freestanding (001)-oriented brookite (Pbca) TiO2 film 6 cation layers thick, indexed with a = 9.2 Å, b = 5.4 Å, c = 5.1 Å, coverage of 1 H2O per 50 Å² on each surface
functional: r2SCAN on r2SCAN+rVV10 geometries
remark: not checked against measurements; sensitive to the arrangement of H
magnitude of the difference between its faces' vacuum levels: 0.00 eV

orthorhombic molybdenum nickel boride, structure optimized with r2SCAN, axes chosen so that c > b > a
functional: PBEsol
ballistic conductance per area (across the (001) plane): 0.441 ×10¹⁵ S/m²
ballistic conductance per area (across the (100) plane): 0.420 ×10¹⁵ S/m²
ballistic conductance per area (across the (010) plane): 0.469 ×10¹⁵ S/m²
ballistic conductance per area (across the (110) plane): 0.452 ×10¹⁵ S/m²
ballistic conductance per area (across the (101) plane): 0.417 ×10¹⁵ S/m²
ballistic conductance per area (across the (011) plane): 0.468 ×10¹⁵ S/m²